r2SCAN gives Al2Pd3Zn (space group P4/mmm, #123) a density of states within about 0.2 eV of the Fermi level of 0.317 states/eV per atom.